| crystal | symmetry | case | method | remark | result |
|---|---|---|---|---|---|
| a-InGaZnO4 | - | O atom (bonded to 2 In, 1 Ga and 1 Zn; 3.64 Å from the defect) at interstitial H (charge -1; as H on metal; nearest metals Zn at 1.7 Å, In at 2.1 Å, Zn at 2.9 Å, Ga at 3.0 Å and In at 3.2 Å) | HSE06 on r²SCAN geometries | such values missed their lab check; a learned potential made the glass; usually not the lowest form at this charge; includes a lasting rearrangement of the glass; the sign means little, as η is near 1 | C_Q(¹⁷O) 2.36 MHz |
| amorphous Si:H at 10 at.% H concentration (cell composition H12Si108) | - | reaction Si-Si + H2 → Si-H + H-Si of one molecule with one Si-Si bond, at one 2.37 Å bond picked for a low transition state, with the attacked Si bonded to 4 Si, and the leaving Si to 4 Si at angles of 84°, 121° and 131° to the bond, with the molecule beside it, before it reacts | r²SCAN+rVV10 | a learned potential made the glass | r(Si_attacked···Si_leaving) 2.38 Å; Si(attacked)–H(attacking, from the molecule) distance 4.07 Å; interatomic distance between the reacting molecule's attacking H and the migrating H 0.76 Å; distance between the leaving Si and the transferred H 2.94 Å |
| elementary step MoH* + H* → Mo* + H2* on tetragonal MoSi2(112) with Si termination | - | - | harmonic transition-state theory on r²SCAN+rVV10//rev-vdW-DF2 | the same calculation in rev-vdW-DF2 missed its lab check on barriers; probably too high; only an estimate, as no saddle converged | base-10 logarithm of the per-site forward rate constant in s⁻¹ at 200 °C and unit coverages 3.4; base-10 logarithm of the per-site forward rate constant in s⁻¹ at 300 °C and unit coverages 5.6; base-10 logarithm of the per-site forward rate constant in s⁻¹ at 400 °C and unit coverages 7.2; 300 °C reverse rate constant per site at unit coverages, log10(k/s⁻¹) 12.1 |
| [Zn(C2H3O2)(H2O)5]⁺(aq) + C2H3O2⁻(aq) ⇌ [Zn(C2H3O2)2(H2O)4](aq) + H2O | - | ligand, in any protonation state: acetate | r²SCAN-D4/SMD//B3LYP-D4 with no outer waters | the same calculation in ωB97M-V/SMD missed its lab check; the method's mean absolute error on like measurements is 8.8 log units | log K for binding at 25 °C 5.9 |
| an N vacancy near the interface of Si4O5N2 on Si(001) | - | 1.9 Å into the amorphous Si4O5N2 from interface 2, at a site bonded to 3 Si, Fermi level at the VBM of Si, against N2 molecules | HSE06 hybrid DFT | one site in one model; a lower state of another sort isn't counted; not checked against measurements | E^f (q = 0) 4.71 eV |
| low-k organosilicate glass (SiCOH) with a 2:3 CH3:Si ratio (Si27C18O45H54 supercell) | - | one HCl molecule, most stable site in a single supercell, center 3.13 Å from the nearest unperturbed host atom, shortest guest–host distance d(H–O) = 1.93 Å | PBE0-D3(BJ) on r²SCAN+rVV10 geometries | not checked against measurements; the glass is a bond-switching model | insertion energy (from the gas phase, negative when bound) -0.42 eV |
| β-ZrF4(100) surface | - | reaction Zr(NH3)2* + 4 F* → Zr vacancy + ZrF4(NH3)2(g) at a top Zr atom (originally bonded to 6 F), 1.54 nm² slab cell | r²SCAN+rVV10 | not checked against measurements | energy to desorb the etch product 4.32 eV |
| the reaction O2* → 2 O* on Al/Ni-terminated NiAl(110) | - | - | harmonic transition-state theory on rev-vdW-DF2 | this method missed its lab check on barriers; it probably has a faster way to split; no saddle, as the path falls straight to the products; a reactant or product has no intact minimum | 300 °C reverse rate constant per site at unit coverages, log10(k/s⁻¹) -26.4 |
| fluorosilicate glass (SiOF) with 7% F (modelled as Si36F8O68) | - | reaction Si-O + H2 → Si-H + H-O of one molecule with one Si-O bond, at one 1.62 Å bond picked as typical, with the attacked Si bonded to 4 O, and the leaving O to 2 Si at an angle of 128° to the bond | r²SCAN on r²SCAN+rVV10 geometries | the same calculation in r2SCAN+rVV10 missed its lab check on reaction energies; the glass is a bond-switching model | overall reaction energy from the free gas molecule and guest-free glass to the product (negative if downhill) 1.33 eV |
| Cu (111), bare | - | reaction SiMe2(C2H4CF3)(NMe2) → C7H15F3NSi* + H* (by C-H scission; SiMe2(C2H4CF3)(NMe2) = (dimethylamino)dimethyl(3,3,3-trifluoropropyl)silane), in-plane cell area 0.88 nm² | r²SCAN+rVV10 | this method missed its lab check on barriers; crowded by its periodic images | activation energy E_a referenced to the adsorbed state 1.01 eV; apparent barrier (transition state vs. separated reactants) -0.12 eV |
| isolated neutral Co–As diatomic system | - | interaction energy as a fraction of the bare internuclear repulsion, lowest state identified | scalar-relativistic r²SCAN | not checked against measurements | Coulomb screening function at an internuclear distance of 0.25 Å 0.180; Coulomb screening function at an internuclear distance of 0.3 Å 0.141; Coulomb screening function at an internuclear distance of 0.35 Å 0.112; Coulomb screening function at an internuclear distance of 0.4 Å 0.0862; Coulomb screening function at an internuclear distance of 0.45 Å 0.0676; Coulomb screening function at an internuclear distance of 0.5 Å 0.0542 |
| bare (110)-oriented molybdenum surface | - | surface Mo atom (bonded to H and 10 Mo, and to 2 C of the adsorbate; 0.1 Å above the adsorbate-free surface's top heavy atom) beside reacted GaEt3 (split into C4H10Ga (on Mo) and C2H5 (on Mo)), adsorption density 0.89 nm⁻² | r²SCAN+rVV10 | other products may be lower | bond distance R(Mo–H) 2.06 Å; minimum Mo–Mo bond length 2.71 Å; longest Mo-Mo bond distance 3.16 Å; distance from Mo to the nearest C atom of the adsorbate 2.26 Å; maximum bond length r_max(Mo–C_ads) 2.53 Å |
| the gas-phase reaction GaBr3 + HF → GaFBr2 + HBr | - | - | r²SCAN-D4//PBE0-D3(BJ) | - | reaction enthalpy change, ΔH_rxn (298 K) 37.3 kJ/mol |
| gas-phase dissociative ionization e⁻ + Te(SiMe3)F → Te(SiMe3) + F⁺ + 2 e⁻ | - | - | PBE0-D3(BJ)//ωB97X-D3(BJ) | not checked against measurements | thermodynamic threshold (T = 0 K) 20.75 eV |
| GaN | - | complex of a Ga-site vacancy and Al incorporated on the Ga sublattice, at the global minimum of its migration energy profile | DFT (PBEsol) | a rival form or path lies close; not checked against measurements | relaxation volume of the defect with charge -3, electron chemical potential at the VBM 2.1 Å³; V_rel (q = -3, E_F = CBM) -14.7 Å³ |
| gas-phase dissociative ionization e⁻ + BMe(AsH3) → BMe + AsH3⁺ + 2 e⁻ | - | - | ωB97M-V//ωB97X-D3(BJ) | not checked against measurements; a ground state's spin is unsure | thermodynamic threshold (T = 0 K) 9.73 eV |
| CCHCHO on Ir(111) | - | - | optB88-vdW//rev-vdW-DF2 | the same calculation in rev-vdW-DF2 missed its lab check | formation energy referenced to gas-phase CH4, H2O and H2 3.12 eV |
| SiO2(101) (α-cristobalite, 4.9 single silanols/nm²) | - | band of the Hf-O stretch of OH bonded to Hf (the 3rd highest in wavenumber of 3 such; 2 modes per cell) at the reacting site before the step Hf-O-H* + HfCl4 → Hf-O-HfCl3* + HCl (earlier: HfCl4 binds at O-H and loses Cl as HCl, then H2O replaces the grafted group's Cl with OH, releasing HCl (three times)), 1.6 nm² per periodic cell | rev-vdW-DF2 | - | average length of the bonds undergoing the stretching vibration 2.024 Å |
| NbN | Fm-3m | shear plane (110), shear direction [1-10], remaining stresses zero | r2SCAN meta-GGA | in r2SCAN the structure is unstable, or nearly so, even before it's strained | Cauchy shear stress τ under 1.4% shear deformation 3.84 GPa; Cauchy shear stress τ under 3.5% shear deformation 9.02 GPa; Cauchy shear stress τ under 7% shear deformation 16.7 GPa; Cauchy shear stress τ under 10.5% shear deformation 22.3 GPa; Cauchy shear stress τ under 14% shear deformation 25.1 GPa; Cauchy shear stress τ under 17.5% shear deformation 25.7 GPa |
| Pca2₁ Hf0.5Zr0.5O2 with Gd on 12.5% and Ta on 12.5% of the cation sites | - | relaxed lattice parameters and positions (zero stress), one Hf12Zr12Gd4Ta4O64 SQS, no configurational averaging | DFT (PBEsol) | not checked against measurements | orientationally averaged ε_∞ 5.37 |
| lone Mo adatom at a square-microfaceted A step on Rh(111) | - | - | transition-state theory on r²SCAN+rVV10 with PBEsol's prefactor | this method missed its lab check on barriers; the adatom is metastable, as it's lower once it enters or rearranges the surface; the slab's magnetism may be an artefact | jump rate per path over the step edge to the lower terrace at 25 °C 1.9e-05 s⁻¹; jump rate per path over the step edge to the lower terrace at 100 °C 0.056 s⁻¹; jump rate per path over the step edge to the lower terrace at 250 °C 510 s⁻¹; jump rate per path over the step edge to the lower terrace at 400 °C 80000 s⁻¹ |
| gaseous ReO2F | - | name: fluorodioxorhenium | B2GP-PLYP-D3(BJ)//ωB97X-D3(BJ) | not checked against measurements | ionization energy (adiabatic) 10.19 eV; EA_vert 1.67 eV; electron affinity (adiabatic) 2.04 eV; first VDE of the corresponding monoanion 2.42 eV |
| [Zr(C2F3O2)(OH)3(H2O)2](aq) | - | octahedral, singlet, ligand bound by 1 carboxyl O; ligand, in any protonation state: trifluoroacetate | B3LYP-D4/C-PCM with 12 explicit outer waters | - | Zr–O(ligand carboxyl) bond distance (mean) 2.245 Å; mean Zr–O(hydroxido) bond length 2.016 Å; mean Zr–O(water) bond distance 2.264 Å; H-bond count with outer waters (solute as donor) 6; number of HOH···solute hydrogen bonds from the outer waters 6 |
| amorphous Si3N4 with 4.3 F and 4.3 NH per nm² | - | etch step (*N)3SiF + HF(g) + H2O(g) → (*N)2SiF2 + *NH + H2O(g) (HF breaking the Si-N back bond, with H2O as the proton's relay), at the Si that starts bonded to F at 1.58, N at 1.73, N at 1.77 and N at 1.80 Å, whose 1.77 Å bond breaks, 1.16 nm² cell | HSE06-D3(BJ)//r²SCAN+rVV10 | its edge-sharing tetrahedra may be unusually reactive; one patch of a glass that a learned potential made; one site of one small amorphous model; the surface is metastable, as it has a lower form | computed gap between the highest occupied and lowest unoccupied levels of the thin slab, surface states included, after the step and loss of any gaseous product 4.99 eV; slab HOMO energy vs. vacuum after reaction, with any gas-phase product removed -6.75 eV; position of the slab's lowest empty electronic level after the step and loss of any gaseous product (vacuum level set to zero) -1.76 eV |